TaTiC [P3m1], (11-20) surface, 7.6 Å film by optB88-vdW → WF 3.1 eV
Sc5GeS4, (110) surface slab, about 12 Å thick ({210} on the underlying cubic axes), with In for the outermost Sc by mBEEF → mean density of states in a window of roughly ±0.2 eV centred on E_F 0.211 states/eV per atom